{"compound": "KAuCdS2", "space_group": "P2/c, #13", "system": "+1% uniaxial deformation along [100], cell otherwise fixed", "method": "DFT-r2SCAN", "directional harmonic mean hole mass ⟨1/mh*⟩⁻¹ [m₀]": 0.967, "strain energy Es [meV atom⁻¹]": 0.171, "stress along the uniaxial loading direction (positive for tension) [GPa]": 0.357}